First-principles data

Formula, Space group, Method, Heat of formation [eV atom⁻¹]
Ni2PdO4, Cmmm, r²SCAN+U, -0.95